Computed values

- gaseous SiF3(NEtMe), name: (ethylmethylamino)trifluorosilane: ωB97X-D3(BJ) Si-F distance (center to ligand) 1.583 Å, Si-N distance 1.673 Å, smallest F-Si-F angle 105 degrees, largest F-Si-F angle 109 degrees, smallest F-Si-N angle 110 degrees, largest F-Si-N angle 116 degrees
- gaseous SiF3(OSiH3), name: trifluoro(siloxy)silane: ωB97X-D3(BJ) Si-F distance (center to ligand) 1.577 Å, Si-O distance (center to ligand) 1.591 Å, F-Si-F angle (at the central atom) 108 degrees, smallest F-Si-O angle (at the central atom) 110 degrees, largest F-Si-O angle (at the central atom) 111 degrees
- gaseous SiFI3⁺, doublet, cation of: fluorotriiodosilane: ωB97X-D3(BJ) Si-F distance 1.567 Å, shortest Si-I distance (center to ligand) 2.328 Å, longest Si-I distance (center to ligand) 2.433 Å, smallest F-Si-I angle 110 degrees, largest F-Si-I angle 115 degrees, smallest I-Si-I angle 82 degrees
- the product complex of the gas-phase ligand exchange RuF5 + SiH2Cl2 → RuClF4 + SiH2ClF, quartet: ωB97X-D3(BJ) Si-F distance (bond that the reaction forms) 1.66 Å, Si-F Mayer bond order (bond that the reaction forms) 0.82
- IrF6 + SiH3 → IrF5 + SiH3F (abstraction, gas phase): ωB97X-D3(BJ) Si-F distance (new bond in the second product) 1.61 Å, Si-F Mayer bond order (new bond in the second product) 1.06, Hirshfeld charge on the Si in the second product 0.43 e
- gaseous SiFCl3: PBE0-D3(BJ) Si-F distance (centre to ligand) 1.575 Å, Si-Cl distance (centre to ligand) 2.014 Å, intrinsic atomic orbital charge on the central Si 1.40 e, Bader charge on the central Si 3.07 e
- the second transition state in the aqueous cleavage of the Si-F bond of SiH3-F by OH⁻, 3 further explicit waters, etchant at 1 mol/L, associative path; at this point: Si-F breaks: B3LYP-D4/C-PCM Si-F distance (bond to the leaving group) 2.222 Å, magnitude of the imaginary frequency 93 cm-1
- gaseous SiF(NMe2)3⁺, doublet, cation of: tris(dimethylamino)fluorosilane: ωB97X-D3(BJ) Si-F distance 1.585 Å, shortest Si-N distance (center to ligand) 1.662 Å, longest Si-N distance (center to ligand) 1.735 Å, smallest F-Si-N angle 106 degrees, largest F-Si-N angle 119 degrees, smallest N-Si-N angle 98 degrees
- the gas-phase reaction Si(CH3)2(N(CH3)2)2 + SiF(OSiH3)3 → SiF(CH3)2(N(CH3)2) + Si(OSiH3)3(N(CH3)2), second reactant: a molecular model of a fluoride; surface modeled: silica: ωB97X-D3(BJ) Si-F distance (new bond in the first product) 1.62 Å, Si-F Mayer bond order (new bond in the first product) 1.09, Hirshfeld charge on the Si in the first product 0.46 e, Si-N distance (new bond in the second product) 1.69 Å, Si-N Mayer bond order (new bond in the second product) 1.21, Hirshfeld charge on the Si at the reaction site in the second product 0.57 e
- the intermediate in the aqueous cleavage of the Si-F bond of Si(OSiH3)2(OH)-F (a cluster model of fluorinated SiO2) by acid hydrolysis with H3O⁺, 3 further explicit waters, etchant at 1 mol/L, associative path; at this point: adduct: B3LYP-D4/C-PCM Si-F distance (bond to the leaving group) 1.693 Å
- the transition state of the gas-phase abstraction SiF4 + SiH3 → SiF3 + SiH3F, doublet path: ωB97X-D3(BJ) Si-F distance (breaking bond) 1.83 Å, Si-F Mayer bond order (breaking bond) 0.62, Si-F distance (forming bond) 1.93 Å, Si-F Mayer bond order (forming bond) 0.48
- the reactant complex of the gas-phase reaction MoOF4 + Si(OH)3(Si(OH)3) → MoO(Si(OH)3)F3 + SiF(OH)3, singlet; second reactant: a molecular model of an oxygen vacancy, which is an Si-Si bond; surface modeled: silica: ωB97X-D3(BJ) Si-F distance (bond that the reaction forms) 3.30 Å, Si-F Mayer bond order (bond that the reaction forms) 0.00
- the reactant complex of the gas-phase reaction MoOF4 + Si(CH3)(OSiH3)3 → MoO(CH3)F3 + SiF(OSiH3)3, singlet; second reactant: a molecular model of a methyl; surface modeled: a low-k organosilicate: ωB97X-D3(BJ) Si-F distance (bond that the reaction forms) 3.05 Å, Si-F Mayer bond order (bond that the reaction forms) 0.00
- gaseous SiF3Br⁺, doublet, cation of: bromotrifluorosilane: ωB97X-D3(BJ) Si-F distance (center to ligand) 1.542 Å, Si-Br distance 2.369 Å, smallest Br-Si-F angle 99 degrees, largest Br-Si-F angle 103 degrees, smallest F-Si-F angle 115 degrees, largest F-Si-F angle 116 degrees
- activated complex through which RuF5 and SiH2Cl2 exchange ligands in the gas phase to form RuHF4 and SiHCl2F, quartet path: ωB97X-D3(BJ) Si-F distance (forming bond) 2.05 Å, Si-F Mayer bond order (forming bond) 0.38
- first intermediate in the aqueous cleavage of the Si-F bond of SiF3-F by NH3, 3 further explicit waters, etchant at 1 mol/L, associative path; at this point: adduct: B3LYP-D4/C-PCM Si-F distance (bond to the leaving group) 1.634 Å, Si-O distance (new bond) 1.664 Å, angle between the new bond and the bond to the leaving group 122 degrees
- gaseous SiF3(NH2): PBE0-D3(BJ) Si-F distance (centre to ligand) 1.574 Å, Si-N distance (centre to ligand) 1.672 Å, intrinsic atomic orbital charge on the central Si 2.01 e, Bader charge on the central Si 3.30 e
- the reactant complex of the gas-phase reaction HF + cyclo[OSiH2OSiH2] → HOSiH2OSiH2F, singlet; second reactant: a molecular model of a siloxane ring of two Si; surface modeled: silica: ωB97X-D3(BJ) Si-F distance (bond that the reaction forms) 3.99 Å, Si-F Mayer bond order (bond that the reaction forms) 0.00
- activated complex through which WF6 and SiH(CH3)3 exchange ligands in the gas phase to form WHF5 and SiF(CH3)3, singlet-state reaction: ωB97X-D3(BJ) Si-F distance (forming bond) 1.96 Å, Si-F Mayer bond order (forming bond) 0.43
- gaseous SiF3(NC4H8), NC4H8: pyrrolidino: PBE0-D3(BJ) Si-F distance (centre to ligand) 1.581 Å, Si-N distance (centre to ligand) 1.667 Å, intrinsic atomic orbital charge on the central Si 1.99 e, Bader charge on the central Si 3.29 e
- activated complex through which SiF4 and AlH(CH3)2 exchange ligands in the gas phase to form SiHF3 and Al(CH3)2F, singlet PES, step 1/2: ωB97X-D3(BJ) Si-F distance (bond that the reaction breaks) 1.61 Å, Si-F Mayer bond order (bond that the reaction breaks) 0.99, Al-H distance (bond that the reaction breaks) 1.61 Å, Al-H Mayer bond order (bond that the reaction breaks) 0.83, Si-H distance (bond that the reaction forms) 2.46 Å, Si-H Mayer bond order (bond that the reaction forms) 0.12
- the reactant complex of the gas-phase ligand exchange NbF5 + SiH2Cl2 → NbHF4 + SiHCl2F, singlet: ωB97X-D3(BJ) Si-F distance (bond that the reaction forms) 2.81 Å, Si-F Mayer bond order (bond that the reaction forms) 0.04
- gas-phase MoOF4 + Si2H6 ligand-exchange product complex before dissociation into MoH(O)F3 and SiH3SiH2F, singlet state: ωB97X-D3(BJ) Si-F distance (bond that the reaction forms) 1.65 Å, Si-F Mayer bond order (bond that the reaction forms) 0.88
- gaseous SiF(NH2)3⁺, doublet, cation of: triaminofluorosilane: ωB97X-D3(BJ) Si-F distance 1.571 Å, shortest Si-N distance (center to ligand) 1.659 Å, longest Si-N distance (center to ligand) 1.736 Å, smallest F-Si-N angle 106 degrees, largest F-Si-N angle 123 degrees, smallest N-Si-N angle 94 degrees
- gas-phase insertion TS for SiF4 + SiCl2 → SiCl2FSiF3, singlet-state reaction: ωB97X-D3(BJ) Si-F distance (breaking bond) 1.77 Å, Si-F Mayer bond order (breaking bond) 0.67, Si-Si distance (forming bond) 2.40 Å, Si-Si Mayer bond order (forming bond) 0.70, Si-F distance (forming bond) 1.95 Å, Si-F Mayer bond order (forming bond) 0.46
- the first intermediate in the aqueous cleavage of the Si-F bond of Si(OSiH3)2(OH)-F (a cluster model of fluorinated SiO2) by water, 3 further explicit waters, in pure water, associative path; at this point: adduct: B3LYP-D4/C-PCM Si-F distance (bond to the leaving group) 1.719 Å
- transition state for the gas-phase silylation reaction WF6 + Si2H6 → W(SiH3)F5 + SiH3F, singlet-state reaction: ωB97X-D3(BJ) Si-F distance (forming bond) 1.97 Å, Si-F Mayer bond order (forming bond) 0.39
- gaseous SiF2ClI⁻, doublet, anion of: chlorodifluoroiodosilane: ωB97X-D3(BJ) Si-F distance (center to ligand) 1.622 Å, Si-Cl distance 2.200 Å, Si-I distance 2.732 Å, Cl-Si-F angle 98 degrees, Cl-Si-I angle 156 degrees, F-Si-F angle 103 degrees
- gas-phase AlF3 + SiCl4 ligand-exchange product complex before dissociation into AlClF2 and SiCl3F, singlet state: ωB97X-D3(BJ) Si-F distance (bond that the reaction forms) 1.65 Å, Si-F Mayer bond order (bond that the reaction forms) 0.89
- the transition state of the gas-phase abstraction SiF4 + H → SiF3 + HF, doublet path: ωB97X-D3(BJ) Si-F distance (breaking bond) 2.01 Å, Si-F Mayer bond order (breaking bond) 0.46, H-F distance (forming bond) 1.17 Å, H-F Mayer bond order (forming bond) 0.47
- TaF5 + SiH3 → TaF4 + SiH3F (abstraction, gas phase): ωB97X-D3(BJ) Si-F distance (new bond in the second product) 1.61 Å, Si-F Mayer bond order (new bond in the second product) 1.06, Hirshfeld charge on the Si in the second product 0.43 e
- gaseous SiF2BrI⁺, doublet, cation of: bromodifluoroiodosilane: ωB97X-D3(BJ) Si-F distance (center to ligand) 1.552 Å, Si-Br distance 2.160 Å, Si-I distance 2.455 Å, Br-Si-F angle 116 degrees, Br-Si-I angle 89 degrees, F-Si-F angle 113 degrees